Compound & Symmetry & Theory & Remark & Result & measured \\
\hline
trigonal GaIn$_{2}$P$_{2}$Sb & P3m1, #156 & GGA-PBE & doubtful & Hill shear modulus 23.07 GPa; Young's modulus (Voigt–Reuss–Hill average) 60.17 GPa; C$_{11}$ 79.68 GPa; C$_{12}$ 41.11 GPa; C$_{13}$ 27.86 GPa; C$_{33}$ 108.8 GPa & - \\
rhombohedral MoZrLi$_{2}$O$_{6}$ & R-3, #148 & MACE-MPA-0 (machine-learned potential) & - & Hill shear modulus 76.13 GPa; Young's modulus (Voigt–Reuss–Hill average) 190.3 GPa; C$_{11}$ 235.6 GPa; C$_{12}$ 64.14 GPa; C$_{13}$ 85.61 GPa; C$_{33}$ 200.5 GPa & - \\
monoclinic Sn$_{2}$Cu$_{2}$Ag & C2/m, #12 & PET-OMAD-S (machine-learned potential) & - & Hill shear modulus 14.25 GPa; Young's modulus (Voigt–Reuss–Hill average) 40.39 GPa & - \\
hexagonal CoRh & P6$_{3}$/mmc, #194 & MACE-MPA-0 (machine-learned potential) & - & Hill shear modulus 114.4 GPa; Young's modulus (Voigt–Reuss–Hill average) 293.1 GPa; C$_{11}$ 413.8 GPa; C$_{12}$ 168.2 GPa; C$_{13}$ 115.0 GPa; C$_{33}$ 391.5 GPa & - \\
tetragonal ordered Mg$_{0.5}$Zn$_{0.5}$Hf$_{2}$N$_{3}$I & I4/mmm, #139 & GGA-PBEsol & - & Hill shear modulus 61.59 GPa; Young's modulus (Voigt–Reuss–Hill average) 158.4 GPa; maximum zone-centre phonon frequency ω$_{max}$ of the modelled cell 674.6 cm⁻¹; energy of mixing ΔE$_{mix}$ (reference states: MgHf$_{2}$N$_{3}$I and ZnHf$_{2}$N$_{3}$I, both in space group P4/mmm) -0.751 meV atom⁻¹; VRH Poisson's ratio 0.286; longitudinal acoustic velocity (polycrystalline average) 4.725 km/s & - \\
monoclinic ordered Bi$_{2}$Sb$_{2}$Te$_{1.5}$Se$_{1.5}$ & Cm, #8 & PET-OMAD-S+D3(BJ) (machine-learned potential) & - & Hill shear modulus 19.44 GPa; Young's modulus (Voigt–Reuss–Hill average) 51.63 GPa; maximum zone-centre phonon frequency ω$_{max}$ of the modelled cell 163.1 cm⁻¹; energy of mixing ΔE$_{mix}$ (reference states: Bi$_{8}$Te$_{3}$Se$_{3}$ and Sb$_{8}$Te$_{3}$Se$_{3}$, both in space group C2/m) 1.341 meV atom⁻¹ & - \\
L12 Cu$_{3}$Pd & Pm-3m, #221 & EAM (force field) & - & Hill shear modulus 31.62 GPa; Young's modulus (Voigt–Reuss–Hill average) 87.39 GPa; C$_{11}$ 140.6 GPa; C$_{12}$ 114.7 GPa; C$_{44}$ 56.52 GPa & - \\
Fe3CoNi8 & Pmmm & EAM (force field) & - & Hill shear modulus 67.83 GPa; Young's modulus (Voigt–Reuss–Hill average) 178.2 GPa; VRH Poisson's ratio 0.314 & - \\
tetragonal ordered SrTe$_{0.5}$Se$_{0.5}$ & P4/mmm, #123 & PET-OMAD-S (machine-learned potential) & - & Hill shear modulus 22.92 GPa; Young's modulus (Voigt–Reuss–Hill average) 56.69 GPa; energy of mixing ΔE$_{mix}$ (reference states: SrTe and SrSe, both in space group Fm-3m) 37.87 meV atom⁻¹; VRH Poisson's ratio 0.236; longitudinal acoustic velocity (polycrystalline average) 3.723 km/s; transverse acoustic velocity v$_{T}$ in polycrystalline form 2.187 km/s & - \\
Ti2AlGaO6 & R3 & SevenNet-0 (machine-learned potential) & - & Hill shear modulus 55.34 GPa; Young's modulus (Voigt–Reuss–Hill average) 150.4 GPa; maximum zone-centre phonon frequency ω$_{max}$ of the modelled cell 556.3 cm⁻¹; energy of mixing ΔE$_{mix}$ (reference states: TiAlO$_{3}$ and TiGaO$_{3}$, both in space group R3c) 2.434 meV atom⁻¹ & - \\
triclinic Sn$_{3}$AuPt$_{3}$La$_{2}$Si & P1, #1 & PET-OMat-S (machine-learned potential) & - & Hill shear modulus 20.22 GPa; Young's modulus (Voigt–Reuss–Hill average) 56.58 GPa; maximum zone-centre phonon frequency ω$_{max}$ of the modelled cell 321.8 cm⁻¹; energy of mixing ΔE$_{mix}$ (reference states: La$_{2}$Pt$_{3}$AuSi$_{4}$ and La$_{2}$Pt$_{3}$AuSn$_{4}$, both in space group C2) 19.50 meV atom⁻¹ & - \\
monoclinic PdAg$_{3}$Co$_{10}$ & Pm, #6 & MACE-MPA-0 (machine-learned potential) & - & Hill shear modulus 70.03 GPa; Young's modulus (Voigt–Reuss–Hill average) 182.9 GPa; maximum zone-centre phonon frequency ω$_{max}$ of the modelled cell 276.9 cm⁻¹; energy of mixing ΔE$_{mix}$ (reference states: Co$_{5}$Pd$_{2}$ and Co$_{5}$Ag$_{2}$, both in space group R-3m) 3.209 meV atom⁻¹; VRH Poisson's ratio 0.306; longitudinal acoustic velocity (polycrystalline average) 5.180 km/s & - \\
trigonal FeMnTe$_{2}$ & P-3m1, #164 & PET-OMat-S (machine-learned potential) & - & Hill shear modulus 40.50 GPa; Young's modulus (Voigt–Reuss–Hill average) 97.23 GPa; C$_{11}$ 106.0 GPa; C$_{12}$ 17.57 GPa; C$_{13}$ 36.05 GPa; C$_{33}$ 95.79 GPa & - \\
monoclinic Ag$_{6}$AsPS$_{8}$ & Pm, #6 & MACE-MPA-0 (machine-learned potential) & - & Hill shear modulus 12.26 GPa; Young's modulus (Voigt–Reuss–Hill average) 33.79 GPa; maximum zone-centre phonon frequency ω$_{max}$ of the modelled cell 459.7 cm⁻¹; energy of mixing ΔE$_{mix}$ (reference states: Ag$_{3}$PS$_{4}$ and Ag$_{3}$AsS$_{4}$, both in space group Pmn21) 0.348 meV atom⁻¹; VRH Poisson's ratio 0.379; longitudinal acoustic velocity (polycrystalline average) 3.697 km/s & - \\
Ru & Fm-3m & PET-OMat-S (machine-learned potential) & - & Hill shear modulus 165.1 GPa; Young's modulus (Voigt–Reuss–Hill average) 417.0 GPa; C$_{11}$ 427.5 GPa; C$_{12}$ 225.9 GPa; C$_{44}$ 229.8 GPa; VRH Poisson's ratio 0.263 & Ru (hcp, P63/mmc): Young's modulus 414 GPa (293 K, static), Poisson's ratio 0.25 (298 K, annealed); Ru (hexagonal, P63/mmc): shear modulus 170 GPa (293 K) \\
Pd & Fm-3m & GGA-PBE & - & Hill shear modulus 44.30 GPa; Young's modulus (Voigt–Reuss–Hill average) 122.4 GPa; C$_{11}$ 204.7 GPa; C$_{12}$ 156.1 GPa; C$_{44}$ 66.12 GPa; VRH Poisson's ratio 0.382 & shear modulus 48.3 GPa, Young's modulus 113 GPa (polycrystal, 291 K, cast, static or longitudinal vibrations), C11 221 GPa (fcc, single crystal), C12 176 GPa (fcc, 298 K), C44 71.7 GPa (single crystal), Poisson's ratio 0.375 \\